DFT results

## CaSnO3 (Cmcm), (110) surface, 12.0 Å film
PET-OMAD-S (machine-learned potential) results
surface energy per unit area: 1.55 J m⁻²